m-HfO₂, Sn atom occupying a Hf lattice site next to a Si atom occupying a Hf lattice site (Sn(Hf)–Si(Hf)), charge -2, C1 symmetry, local vibrational mode: the highest of 3, mainly a stretch of O-Si | r²SCAN (remark: its lab check passed, but had no case like this; the structure may be metastable in r2SCAN) | isotopic shift Δν in the harmonic approximation (³⁰Si relative to ²⁸Si at the Si atom of the defect) -4.7 cm⁻¹ | ¹⁶O → ¹⁸O isotope shift of the harmonic frequency for an O atom 1.63 Å from the defect Si atom -37.1 cm⁻¹
diamond cubic Si (Fd-3m), Bi on Si's site next to interstitial N, charge +2, Cs symmetry, local vibrational mode: the highest of 3 | r²SCAN | Δω_harm (¹⁴N → ¹⁵N at the defect N) -22.3 cm⁻¹ | change in harmonic wavenumber when one silicon-28 atom 1.71 Å from the defect's nitrogen is replaced by silicon-30 -3.8 cm⁻¹